First-principles data

At the EAM (force field) level, AgAl (space group P3̄m1, no. 164) (superlattice with 4/4 periodicity) shows a bulk modulus of 92 GPa.
According to PET-OMat-S (machine-learned potential), MoNbC₂ (space group P6₃/mmc, no. 194) has a bulk modulus of 310 GPa.